Task: estimate the r2SCAN result for Ti substituting for Ru at the Σ7 (321)[-111] symmetric tilt grain boundary in CsCl-type RuAl (substituting for Ru 2.2 Å from the boundary plane, one solute atom per 1.00 nm²) (remark: not checked against measurements).
Answer: energy change on moving the solute from a substitutional site in bulk RuAl to the segregation site -0.39 eV

Q: What does r2SCAN give for S_Ru at the RuAl(110)/α-quartz SiO2(0001) coincidence interface with O-terminated SiO2 (on the most open Ru position, 1 solute per 1.26 nm², 10:6 surface-cell ratio, 0° in-plane rotation, SiO2 under 1.1% and -1% strain) (remark: not checked against measurements; an idealized interface, with no sites tried inside the SiO2; the partner has distorted; may not be fully relaxed; the host has moments that may be an artifact; the interface was relaxed in a higher electronic state)?
A: The energy change on moving the solute from a substitutional site in bulk RuAl to the segregation site is -3.77 eV.

Task: estimate the r2SCAN result for Co substituting for Ru at the RuAl(110)/N-terminated TiN(111) coincidence interface (solute on the most compressed Ru site, one per 1.64 nm², 13:21 cell match, 11.3° rotation, TiN strain 1.7% and -1.2%) (remark: not checked against measurements; an idealized interface, with no sites tried inside the TiN).
Answer: energy change on moving the solute from a substitutional site in bulk RuAl to the segregation site -0.30 eV

Q: What does r2SCAN give for Ti substituting for Ru at the coincidence interface of RuAl(110) with Si-terminated 3C-SiC(111) (one solute atom per 1.64 nm², matched at 13:20 surface cells, rotated by 16.1°, SiC strained by 0.8% and -1.3%) (remark: not checked against measurements; an idealized interface, with no sites tried inside the SiC; the host has moments that may be an artifact)?
A: The solute segregation energy to the energetically preferred site from a substitutional site in bulk RuAl (negative if bound) is -0.39 eV.